hexagonal CsMgCl3 (P63/mmc)
functional: DFT (LDA)
hole mass (harmonic mean over directions): 1.536 m_e